DFT results

formula; space group; system; theory; average volume per atom [Å³ per atom]
HfSnS2Se2; #156; ε_biax = -3% in the (0001) plane; PET-OMat-S+D3(BJ) (machine-learned potential); 22.6
Se3Cl2; #14; +2.4% strain applied along the [100] axis; PET-MAD-S 1.6+D3(BJ) (machine-learned potential); 26.6